Simulation summary

r2SCAN meta-GGA gives TlTaF<sub>6</sub> [R-3] a mean atomic volume of 16.3 Å3/atom.

r2SCAN meta-GGA predicts that Cd<sub>7</sub>ZnSe<sub>8</sub>S<sub>8</sub> [R3] has a volumetric mass density of 5.34 g/cm3, an E<sub>hull</sub> (compound itself excluded from the hull) of 96 meV atom⁻¹ and an E<sub>coh</sub> per atom of 2.65 eV/atom.

r2SCAN+rVV10 predicts that MgCdSiS<sub>4</sub> [I-4] has an E<sub>hull</sub> (compound itself excluded from the hull) of 39 meV atom⁻¹.

r2SCAN meta-GGA gives AlV<sub>3</sub>O<sub>9</sub> [C2/c] a magnetization M of 0.00 μB/atom.

HSE06 hybrid DFT gives Ca2SiB2O7 [P-421m] a computed E<sub>gap</sub> of 7.72 eV.

r2SCAN meta-GGA predicts that Bi<sub>4</sub>O<sub>9</sub> [R-3m] (remark: with most of the surface rearranged) has a Wulff area ratio A<sub>hkl</sub>/A<sub>total</sub> for the dominant form of 63 %, a degree of flatness of the equilibrium particle shape of 1.58, an elongation of the crystal's equilibrium form of 1 and a Wulff shape sphericity Ψ of 0.88.

r2SCAN meta-GGA predicts that ScZr<sub>2</sub>O<sub>2</sub> [R-3m] has a mean atomic volume of 14.1 Å3/atom.

learned potential, on a structure that it relaxed and DFT didn't predicts that the (010) surface of Pd3Au6Sn [Cmmm] has an OH adsorption energy from a machine learning potential (structure relaxed with that potential, not DFT) of 1.20 eV.

r2SCAN+rVV10 gives GdIn<sub>7</sub>TeSe<sub>19</sub> [P2<sub>1</sub>] (remark: the magnetic order is undecided) a magnetization M of 0.25 μB/atom.

HSE06 hybrid DFT predicts that AlF<sub>3</sub> (aluminum trifluoride) [P-1] has a computed E<sub>gap</sub> of 8.91 eV. In the lab, AlF3 (R-3c) shows a band gap of 11.0 eV (approximate value).

r2SCAN+rVV10 gives scheelite-type hafnium germanate an energy separation to the next conduction band at the CBM of 0.79 eV, a smallest separation ΔE<sub>min</sub> to the next band for near-edge hole states of 0.00 eV, a smallest principal effective mass of holes of 2.30 m0, a maximum eigenvalue of the hole effective-mass tensor of 30.52 m0, an abs(E<sub>v</sub>↑ − E<sub>v</sub>↓) of 0.00 eV and an energy separation between the highest and second-highest valence bands at the VBM k-point of 0.00 eV.

r2SCAN+rVV10 gives CsPt2GaSe6 [P2/m] a volumetric mass density of 6.08 g/cm3, an E<sub>hull</sub> (compound itself excluded from the hull) of 71 meV atom⁻¹ and an E<sub>coh</sub> per atom of 3.89 eV/atom.